First-principles data

Crystal	Space group	Case	Functional	Remark	Result
CHf2N2W2	Imm2	-	MACE-MPA-0 (machine-learned potential)	-	lowest zone-center optical phonon frequency (negative if imaginary) 70.85 cm-1
Hg2Mg2Se3Te	R3m	-	r2SCANh	-	calculated energy gap 0.88 eV
Al4GaSb5	Imm2	-	DFT-PBEsol	-	formation enthalpy -0.12 eV atom⁻¹
CdCsKS2	P3m1	-	HLE17	doubtful	orientationally averaged effective hole mass (harmonic average) 3.169 m_e
Ba2ZrSnO6	P4/mmm	-	DFT-r2SCAN	doubtful	orientationally averaged effective hole mass (harmonic average) 1.406 m_e
InAg6Al	P4/mmm	-	PET-MAD-S 1.6 (machine-learned potential)	without LO-TO splitting	highest-frequency Γ mode without LO–TO splitting 199 cm-1
Cd2HgS2Te	P3m1	-	PET-MAD-S 1.6 (machine-learned potential)	-	volume per atom 28.6 A^3/atom
AuIn3Sb4	I-42m	-	r2SCAN+SOC	-	DOS within ~0.2 eV of EF 0.486 states/eV per atom
AgHf2W	P4/mmm	-	rev-vdW-DF2	-	calculated energy gap 0.00 eV
Ag2CdCl6Pb	R3	-	DFT-HSE06	-	volume per atom 26.6 A^3/atom
GaAl5PAs5	P3m1	+2.4% biaxial strain in the (0001) plane	DFT-r2SCAN	-	volume per atom 23.3 A^3/atom
CuHfPdPt	I-4m2	+2.4% (001) biaxial strain, out-of-plane dimension fixed	DFT-PBEsol	without LO-TO splitting	highest-frequency Γ mode without LO–TO splitting 164 cm-1